r²SCAN+rVV10 gives YMoSe3 in R32 a cell volume per atom of 24.9 Å3/atom.
r²SCAN gives Zr6MnSb2 in P-62m a formation enthalpy of -0.55 eV/atom.